First-principles data

compound & space group & case & theory & result \\
\hline
monoclinic BiAsO$_3$ & No. 4 & - & DFT (r2SCAN) & r2SCAN electronic dielectric constant 4.91 \\
Ni10Ge2SbO16 & R-3m & (11-20) surface & DFT (r2SCAN) & surface formation energy 1.1 J/m^2 \\
triclinic Na$_2$MgCd$_3$Al$_2$Te$_8$ & No. 1 & - & Meep, on r2SCAN with the gap of HSE06 & wire-grid PER at 248 nm 46.4 dB \\
orthorhombic LiY$_2$AlB$_8$ (lithium yttrium aluminum boride) & No. 38 & - & DFT (r2SCAN) & formation enthalpy -0.5 eV per atom \\
hexagonal SrIn$_2$P$_2$ (strontium indium phosphide) & No. 194 & - & DFT (r2SCAN) & calculated E$_P$ at the smallest direct gap 3.18 eV \\
NaInSb2 & P21 & - & r2SCAN+rVV10 & calculated energy gap 0.7 eV \\
orthorhombic BeAlB$_4$ (beryllium aluminum boride) & No. 63 & - & rev-vdW-DF2 & net spin moment 0.0 Bohr magnetons per atom \\
orthorhombic Nb$_2$O$_3$F$_3$ & No. 35 & - & hybrid DFT (HSE06) & calculated energy gap 1.6 eV \\